Simulation summary

At the LAK on r²SCAN geometries level, an O atom (bonded to 1 In, 2 Ga and 1 Zn; 3.64 Å from the defect) at an O vacancy holding one H (charge +1; as H on metal; the missing O was bonded to 3 In; nearest metals In at 1.9 Å, In at 2.2 Å, In at 2.3 Å, Ga at 2.9 Å and Ga at 3.5 Å) in a-InGaZnO4 model prepared by cooling at 3 K/ps (remark: such values missed their lab check; a learned potential made the glass) shows a C_Q (e²qQ/h) of ¹⁷O of -1.99 MHz.

According to LAK on r²SCAN geometries, an O atom (bonded to 4 In; 2.89 Å from the defect) at an O vacancy (charge 0; the missing O was bonded to 4 In; nearest metals In at 1.6 Å, In at 1.8 Å, In at 2.4 Å, In at 2.5 Å and In at 3.7 Å) in In2O3 in the amorphous phase (remark: such values missed their lab check; a learned potential made the glass) has a C_Q (e²qQ/h) of ¹⁷O of 2.96 MHz.

At the r2SCAN meta-GGA level, an O atom (bonded to 3 Ga; 3.54 Å from the defect) at an O vacancy (charge 0; the missing O was bonded to 3 Ga; nearest metals Ga at 1.4 Å, Ga at 1.5 Å, Ga at 2.3 Å, Ga at 2.7 Å and Ga at 3.4 Å) in amorphous In-Ga oxide (In:Ga = 1:5) (remark: such values missed their lab check; a learned potential made the glass; includes a lasting rearrangement of the glass) shows a C_Q (e²qQ/h) of ¹⁷O of 6.10 MHz and an EFG asymmetry parameter η of 0.46.

According to r2SCAN meta-GGA, an O atom (bonded to 2 In and 2 Zn; 3.33 Å from the defect) at an O vacancy holding one H (charge +1; as H on metal; the missing O was bonded to 3 In and 1 Zn; nearest metals Zn at 2.0 Å, In at 2.2 Å, In at 2.2 Å, In at 2.7 Å and Zn at 3.3 Å) in amorphous ternary oxide containing indium and zinc in a mole ratio of 1 to 1 (remark: such values missed their lab check; a learned potential made the glass) has a C_Q (e²qQ/h) of ¹⁷O of -1.74 MHz and an EFG asymmetry parameter η of 0.51.